DFT results

- tetragonal ordered PbS0.2Se0.8 (space group I4/m, #87), (001) surface, d_slab = 12.1 Å: PET-OMat-S (machine-learned potential) E_surf 0.13 J/m²
- monoclinic Al2La8Ge (space group C2/m, #12), (001) surface, d_slab = 13.4 Å: r2SCAN+SOC (remark: doubtful: it includes the strain energy of another functional's geometry) E_surf 0.86 J/m²
- monoclinic VZr2N2 (space group C2/m, #12), (110) surface, d_slab = 8.2 Å: PET-MAD-S 1.6 (machine-learned potential) E_surf 2.60 J/m²
- tetragonal MgGeN2 (magnesium germanium nitride) (space group I-42d, #122), (110) surface, d_slab = 8.3 Å: rMS-RPBEl (remark: doubtful: it includes the strain energy of another functional's geometry) E_surf 1.67 J/m²
- RhCo4Ga5 (space group P4/mmm), (110) surface, 4.1 Å film: r²SCAN (remark: doubtful) E_surf 1.47 J/m²
- orthorhombic Ni2YLaGe4 (space group Amm2, #38), (110) surface, d_slab = 7.4 Å: PBEsol E_surf 1.38 J/m²
- monoclinic GaPtS (space group P2_1, #4), (100) surface, d_slab = 11.0 Å: r²SCAN E_surf 0.56 J/m²
- tetragonal NbYAsO (space group P4/nmm, #129), (100) surface, d_slab = 9.8 Å: LDA (remark: doubtful: it includes the strain energy of another functional's geometry) E_surf 1.76 J/m²